First-principles data

Formula, Symmetry, System, Functional, Result
Zr4Co7Ge6, Im-3m, "In substituting for Zr, 1 in 8", DFT-HSE06, substitution energy E_sub 2.60 eV
L12 PtCu3, -, "silver atom occupying a platinum lattice site (AgPt), on 1 of 8 sublattice sites", SG4, N(E) within ~0.4 eV of EF 0.413 states/eV per atom